Simulation summary

Si(110) surface with each topmost Si atom bonded to one H atom, etch step (*Si)(*SiH)SiF2 + F2(g) → (*SiH)SiF3 + *SiF (F2 breaking the Si-Si back bond; once the site has reacted with 1 HF), 1.25 nm² surface cell; r2SCAN+rVV10; change in supercell dipole along the outward surface normal, from the pre-reaction surface to the post-reaction surface free of gaseous products: -0.23 e Å